With PBEsol, we obtain for a neutral Sn vacancy (site 2 of 2) in SnSSe (R3m) (supercell of 24 atoms) (remark: doubtful: the moment doesn't fit the electron count, so bands are partly filled on this k-mesh) a net spin magnetization integrated over the cell of 2.364 μ_B and a largest single-site spin moment (m_max) of 0.205 μ_B.

With PBE, we obtain for C substituting for N (next to 3 Ge) in Ge3Si3N8 (P-6) (1 in 16) a net spin magnetization integrated over the cell of 0.999 μ_B and a largest single-site spin moment (m_max) of 0.374 μ_B.